free-standing (110)-cut slab of CaF₂-type CeO$_2$ (Fm-3m) containing 8 cation planes, surface loading of 2 NH$_3$ for every 42 Å² of each face | r2SCAN+rVV10 (remark: not checked against measurements) | eff. coordination no., cation layer 1 from the surface, avg. of both faces 6.0 | eff. coordination no., cation layer 2 from the surface, avg. of both faces 8.0 | eff. coordination no., cation layer 3 from the surface, avg. of both faces 7.9 | eff. coordination no., cation layer 4 from the surface, avg. of both faces 8.0